DFT results

DFT (LDA) gives Ti₂N₂O in Cmc2₁, No. 36 (remark: doubtful: it includes the strain energy of another functional's geometry) a formation energy of -2.1 eV/atom.
rev-vdW-DF2 gives Np4O4IBr3 in I4mm a formation energy of -2.4 eV/atom.
DFT-r2SCAN gives Y₃ScIn₄ in P4/mmm, No. 123 a formation energy of -0.6 eV/atom.
r2SCAN+SOC predicts that LaRuSn in C2/m, No. 12 (remark: doubtful: it includes the strain energy of another functional's geometry) has a formation energy of -0.6 eV/atom.
r2SCAN+D3(BJ)+SOC predicts that PtZn₇Ag in Fmm2, No. 42 (remark: doubtful: it includes the strain energy of another functional's geometry) has a formation energy of -0.2 eV/atom.
SevenNet-l3i5+D3(BJ) (machine-learned potential) predicts that Y₄Hf₃O₁₂ in P1̄, No. 2 has a formation energy of -3.7 eV/atom.
TM predicts that AgAuNi₆In₂ in Cm, No. 8 (remark: doubtful: it includes the strain energy of another functional's geometry) has a formation energy of 0.0 eV/atom.
DFT (LDA) predicts that a 2D form of Al₂S₂Se in C2/m, No. 12 (layer count 1) (remark: doubtful: it includes the strain energy of another functional's geometry) has a formation energy of -1.0 eV/atom.